Calculated properties

With r²SCAN+U, we obtain for Mn$_{5}$V$_{4}$O$_{12}$ (C2/c) a surface V_O formation energy of 4.01 eV.

Calculations on PbZrO$_{3}$ (Amm2) with DFT (r2SCAN) yield a surface V_O formation energy of 4.11 eV.

With DFT (r2SCAN), we obtain for perovskite DyVO$_{3}$ a surface V_O formation energy of 5.26 eV.

With DFT (r2SCAN), we obtain for MgTeO$_{4}$ (P2$_{1}$/c) (element: O, face: (1 0 0)) a surface V_O formation energy of 0.47 eV.

With r²SCAN+U, we obtain for KV3Si2O9 (P63/mmc) a surface V_O formation energy of 5.00 eV.

Calculations on carlfriesite (CaTe$_{3}$O$_{8}$) with DFT (r2SCAN) yield a surface V_O formation energy of 1.34 eV.

With r²SCAN+U, we obtain for α-MnMoO4 (C2/m) (element: O, face: (0 0 1)) a surface V_O formation energy of 3.60 eV.

Calculations on double perovskite barium manganese tungstate with r²SCAN+U yield a surface V_O formation energy of 4.54 eV.